HSEsol run on MgCrCl₆ (space group R-3) finished: volume per atom = 20.9 Å3/atom
r2SCAN run on BaZnAgGe2 (space group I-4m2) finished: volume per atom = 22.3 Å3/atom
PET-MAD-S 1.6 (machine-learned potential) run on Sr3NF3 (space group Pm-3m) finished: volume per atom = 19.5 Å3/atom
PBEsol run on GdY3O4F4 (space group Cm) finished: volume per atom = 13.1 Å3/atom